First-principles data

- BAs (F-43m) with S on 1.56% of the As sites (5.7×10²⁰ cm⁻³), periodic array of neutral dopants, at the undoped r2SCAN lattice, no spin-orbit coupling: LAK on r2SCAN geometries (remark: the same calculation in HSE06 missed its lab check) computed band-gap change ΔE_g for jellium electron doping of the pure host to the same carrier concentration -0.004 eV, optical effective mass m*_opt of the dopant-free host with as many extra electrons and a uniform neutralizing background 0.335 mₑ, bare plasma frequency ω_p of the dopant-free host with equally many electrons in jellium 1.53 eV
- crystalline BAs (F-43m) containing 6.25 Be_B impurities per hundred B sites (2.3×10²¹ cm⁻³), periodically repeated neutral dopants, lattice constants fixed at the undoped r2SCAN values, no SOC: LAK on r2SCAN geometries (remark: the same calculation in HSE06 missed its lab check) computed ΔE_g (undoped host, same hole density, jellium background) 0.036 eV, Drude effective mass of the pure host with as many valence-band holes on a homogeneous negative background 0.389 mₑ, unscreened plasma frequency ħω_p (undoped host, same hole density, compensating jellium) 2.84 eV
- crystalline GaP (F-43m) containing 6.25 Be_Ga impurities per hundred Ga sites (1.5×10²¹ cm⁻³), periodically repeated neutral dopants, lattice constants fixed at the undoped r2SCAN values, no SOC: LAK on r2SCAN geometries (remark: the same calculation in HSE06 missed its lab check) computed ΔE_g (undoped host, same hole density, jellium background) 0.042 eV, Drude effective mass of the pure host with as many valence-band holes on a homogeneous negative background 0.514 mₑ, unscreened plasma frequency ħω_p (undoped host, same hole density, compensating jellium) 2.03 eV
- SiGe (F-43m) with V on 1.56% of the Ge sites (3.7×10²⁰ cm⁻³), ordered alloy, periodic array of neutral dopants, at the undoped r2SCAN lattice, no spin-orbit coupling: TASK on r2SCAN geometries (remark: the same calculation in HSE06 missed its lab check) computed ΔE_g (undoped host, same hole density, jellium background) 0.009 eV, Drude effective mass of the pure host with as many valence-band holes on a homogeneous negative background 0.273 mₑ, unscreened plasma frequency ħω_p (undoped host, same hole density, compensating jellium) 1.36 eV
- orthorhombic Pmc2₁ MgZnO₂ with Si at 2.6×10²¹ cm⁻³ on 12.5% of Mg sites, non-SOC calculation, ordered alloy host at its undoped r2SCAN lattice constants, periodic neutral impurity array: r²SCAN (remark: the same calculation in HSE06 missed its lab check) computed band-gap change ΔE_g for jellium electron doping of the pure host to the same carrier concentration -0.126 eV, upward shift of the absorption onset energy (pristine host, same electron density, uniform neutralising background) 2.115 eV, optical effective mass m*_opt of the dopant-free host with as many extra electrons and a uniform neutralizing background 0.738 mₑ, bare plasma frequency ω_p of the dopant-free host with equally many electrons in jellium 3.15 eV
- wurtzite CdSe (P63mc) with Ga on 2.78% of the Cd sites (4.9×10²⁰ cm⁻³), periodic array of neutral dopants, at the undoped r2SCAN+rVV10 lattice, no spin-orbit coupling: HSE06 on r2SCAN geometries (remark: this method missed its lab check) computed band-gap change ΔE_g for jellium electron doping of the pure host to the same carrier concentration -0.058 eV, upward shift of the absorption onset energy (pristine host, same electron density, uniform neutralising background) 1.222 eV, optical effective mass m*_opt of the dopant-free host with as many extra electrons and a uniform neutralizing background 0.312 mₑ, bare plasma frequency ω_p of the dopant-free host with equally many electrons in jellium 1.47 eV
- heavily doped CdTe (F-43m) with 3.12% substitution of Te by As ([As] = 4.5×10²⁰ cm⁻³), periodic doping, neutral charge state, lattice vectors held at pristine r2SCAN+rVV10 values, SOC off: HSE06 on r2SCAN geometries (remark: this method missed its lab check) computed ΔE_g (undoped host, same hole density, jellium background) 0.000 eV, optical bandgap increase of the undoped host with as many holes in a homogeneous neutralizing background 0.265 eV, Drude effective mass of the pure host with as many valence-band holes on a homogeneous negative background 0.591 mₑ, unscreened plasma frequency ħω_p (undoped host, same hole density, compensating jellium) 1.03 eV
- heavily doped GaAs (F-43m) with 1.56% substitution of Ga by Hg ([Hg] = 3.4×10²⁰ cm⁻³), periodically repeated neutral dopants, lattice constants fixed at the undoped r2SCAN values, no SOC: TASK on r2SCAN geometries (remark: the same calculation in HSE06 missed its lab check) computed ΔE_g (undoped host, same hole density, jellium background) 0.004 eV, optical bandgap increase of the undoped host with as many holes in a homogeneous neutralizing background 0.288 eV, Drude effective mass of the pure host with as many valence-band holes on a homogeneous negative background 0.385 mₑ, unscreened plasma frequency ħω_p (undoped host, same hole density, compensating jellium) 1.11 eV